Computed values

| crystal | symmetry | case | theory | average volume per atom [Å^3/atom] |
|---|---|---|---|---|
| MgCd2Zn3S6 | P3m1, No. 156 | +1% isotropic strain within the (11-20) plane | GGA-PBEsol | 21.8 |